First-principles data

compound  space group  case  method  remark  formation energy per atom [eV per atom]  experimental value
molybdenum palladium silicide MoPd3Si5  P3m1  -  PET-OMat-S (machine-learned potential)  -  -0.11  -
CdN4H8Cl2  C2/m  -  HSE06  -  -0.41  -
copper cadmium oxide Cu2CdO4  I4_1/a  -  HSE06  -  -0.61  -
ZrO2  P42/nmc  -  LDA  doubtful: it includes the strain energy of another functional's geometry  -3.83  ZrO2 (phase not stated): formation enthalpy = -1097.5 kJ/mol (298 K)
FePt6Ni intermetallic  P4/mmm  -  SCAN  doubtful: it includes the strain energy of another functional's geometry  -0.29  -
InAl5As3Bi3  P3m1  -  r²SCAN  -  -0.22  -
211 MAX phase Zr2AlC  -  -  RPA@r2SCAN  -  -0.76  -
C8H7NSe2  P2_1  -  r2SCAN+D3(BJ)  -  0.05  -
titanium zirconium nickel silicide TiZrNiSi3  Amm2  -  MACE-MPA-0 (machine-learned potential)  -  -0.52  -
W3CoNi4 intermetallic  P4/mmm  -  SCAN  doubtful: it includes the strain energy of another functional's geometry  0.08  -
Ag3Co3Al intermetallic  R3m  magnetic ordering: ferromagnetic  AM05  doubtful: it includes the strain energy of another functional's geometry  0.23  -
copper cadmium tin telluride Cu2CdSnTe4  Pmm2  -  r²SCAN  doubtful: it includes the strain energy of another functional's geometry  -0.25  -
ScPt2Ga intermetallic  P4/mmm  -  r²SCAN  -  -1.01  -
calcium platinum silicide CaPt3Si2  P6/mmm  -  HSE06  doubtful: it includes the strain energy of another functional's geometry  -0.98  -
nickel copper silicide Ni5CuSi4  P4/mmm  -  N12  -  -0.51  -
Sn4S6SeTe  P3m1  -  vdW-DF-cx  doubtful: it includes the strain energy of another functional's geometry  -0.53  -